Calculated properties

1. W4PBr [P4mm]: PET-OMAD-S (machine-learned potential) (remark: doubtful: it includes the strain energy of another functional's geometry) formation energy per atom 0.11 eV/atom
2. BiVC2 [P63mc, no. 186]: PBE+D3(BJ) formation energy per atom 0.92 eV/atom
3. HfSiO4 [C2/c, no. 15]: MACE-MPA-0+D3(BJ) (machine-learned potential) formation energy per atom -3.14 eV/atom [measured: HfSiO4 (hafnon (zircon structure), I41/amd): formation enthalpy = -2050.6 kJ/mol (298 K, drop solution calorimetry)]
4. ordered PbS0.5Se0.5 [Imma, no. 74]: DFT (PBEsol) formation energy per atom -0.54 eV/atom
5. TiMo2PtTe8 [Pmm2]: rev-vdW-DF2 formation energy per atom -0.32 eV/atom
6. SrTiO3 [R3m, no. 160]: DFT (PBEsol) formation energy per atom -3.28 eV/atom [measured: SrTiO3 (Pm-3m): formation enthalpy = -3.4666 eV/atom (298 K)]
7. Ti2NiSi [I-4m2, no. 119]: DFT (PBEsol) formation energy per atom -0.53 eV/atom
8. NaI [I41/amd, no. 141]: r2SCAN+D4 formation energy per atom -1.52 eV/atom [measured: NaI (Fm-3m): formation enthalpy = -287.8 kJ/mol, or -1.491 eV/atom (298 K)]
9. ordered MnS0.5Te0.5 [Cm, no. 8]: DFT (PBE) formation energy per atom -0.25 eV/atom
10. Ta3NbC4 [Pmmm]: r2SCAN meta-GGA formation energy per atom -0.72 eV/atom
11. Ge3TiO8 [C2/m]: r2SCAN meta-GGA formation energy per atom -2.22 eV/atom
12. HfZr2NbSi4 [Pmmm, no. 47]: PET-MAD-S 1.6 (machine-learned potential) formation energy per atom -0.46 eV/atom